Computed values

Calculations on a neutral vacant yttrium site in YSc2In3N6 (space group No. 123) (48-atom host supercell) with r2SCAN yield a cell spin magnetic moment of 3 Bohr magnetons and a largest on-site spin moment of 0.403 Bohr magnetons.

With HSE06, we obtain for a (100) film of CsVS3 (about 10 Å thick, orientation given in the ordered crystal's axes, with oxygen in place of the outermost sulfur) a theoretical VBM–CBM gap of 0.32 eV.

With SG4, we obtain for the Y2BiTe(11-20) surface (space group No. 166) (film thickness 6.6 Å) an electron work function of 3.34 eV.

With HISS, we obtain for CsCaMnCl6 (space group No. 5) a theoretical largest spacing between adjacent energy levels near the Fermi level of 2.613 eV, a theoretical ε(lowest unoccupied) − ε(highest occupied) of 2.539 eV and a largest on-site spin moment of 3.902 Bohr magnetons.